An N atom (in C9H24HfN3; bonded to 2 C and Hf) of reacted Hf(NEtMe)4 (split into C9H24HfN3 (on Al and N) and C3H8N (on Al)) on bare AlN(10-10) surface (adsorbed at a surface density of 0.59 × 10¹⁴ per cm²) was studied in r²SCAN ΔSCF on r²SCAN+rVV10 geometries (remark: not checked against measurements; other products may be lower), where its EB(N 1s) − EB(N 1s of N bonded to 2 C and one Hf in gaseous TEMAH) equals 0.14 eV, its initial-state contribution to the N 1s core-level shift relative to N bonded to 2 C and Hf in gas-phase Hf(NEtMe)4 equals 1.12 eV and its final-state component of ΔBE(N 1s) vs. N bound to 2 C and Hf in Hf(NEtMe)4(g) equals -0.98 eV.